Q: What does TASK give for rhombohedral Li4AgI5 (R3m, no. 160)?
A: The hole eff. mass (directional harmonic avg.) is 0.855 m_e.

Task: estimate the LDA (VWN) result for rhombohedral RbBiSe2 (R-3m, no. 166) (remark: doubtful).
Answer: hole eff. mass (directional harmonic avg.) 0.722 m_e

Task: estimate the optB88-vdW result for rhombohedral ordered Cs0.5K0.5H (R3m, no. 160).
Answer: hole eff. mass (directional harmonic avg.) 0.904 m_e, G_Hill 8.53 GPa, VRH-averaged elastic modulus E 20.91 GPa, elastic modulus C11 23.96 GPa and elastic modulus C12 9.02 GPa

Task: estimate the DFT (r2SCAN) result for orthorhombic ordered InSe0.5S0.5 (Pmn21, no. 31).
Answer: hole eff. mass (directional harmonic avg.) 0.555 m_e

Q: What does SCAN give for monoclinic ordered RbIn0.5Ga0.5S2 (P2/m, no. 10) (remark: doubtful)?
A: The hole eff. mass (directional harmonic avg.) is 0.865 m_e.

Q: What does DFT (PBEsol) give for MgZn4S4Te (R3m) (remark: doubtful: the gap is so narrow that the bands may be inverted)?
A: The hole eff. mass (directional harmonic avg.) is 0.274 m_e.

Task: estimate the TASK result for B2NP (Pmn21).
Answer: hole eff. mass (directional harmonic avg.) 0.311 m_e

Q: What does AK13 give for tetragonal Tl2HSI (P4mm, no. 99)?
A: The hole eff. mass (directional harmonic avg.) is 0.698 m_e.

Q: What does DFT-LDA give for monoclinic Mg2Cd2Zn2Te5S (C2, no. 5)?
A: The hole eff. mass (directional harmonic avg.) is 0.236 m_e.

Task: estimate the DFT (r2SCAN) result for LiHfRhSn (F-43m).
Answer: hole eff. mass (directional harmonic avg.) 0.557 m_e

Task: estimate the DFT (PBEsol) result for NaAg3Sr2S4 (Cm).
Answer: hole eff. mass (directional harmonic avg.) 0.429 m_e, G_Hill 27.01 GPa, VRH-averaged elastic modulus E 70.06 GPa, highest Gamma-point phonon wavenumber of the calculated cell 280.0 cm^-1, Hill-averaged Poisson ratio 0.297 and polycrystalline P-wave velocity 4.345 km s⁻¹

Task: estimate the TM result for tetragonal GaAl4As2Bi3 (I-4m2, no. 119) (remark: doubtful: the gap is so narrow that the bands may be inverted).
Answer: hole eff. mass (directional harmonic avg.) 0.057 m_e

Q: What does rev-vdW-DF2 give for LaAu2InO4 (P-3m1) (remark: doubtful: the gap is so narrow that the bands may be inverted)?
A: The hole eff. mass (directional harmonic avg.) is 0.755 m_e.

Q: What does LDA (VWN) give for TeAsI (P3m1)?
A: The hole eff. mass (directional harmonic avg.) is 0.496 m_e.

Q: What does DFT (PBEsol) give for trigonal Ge2P2Te5 (P-3m1, no. 164) (remark: doubtful: the gap is so narrow that the bands may be inverted)?
A: The hole eff. mass (directional harmonic avg.) is 0.178 m_e.

Q: What does DFT-LDA give for trigonal CaInFeF6 (P312, no. 149)?
A: The hole eff. mass (directional harmonic avg.) is 1.369 m_e and the max. atomic spin moment m_s is 4.051 Bohr magnetons.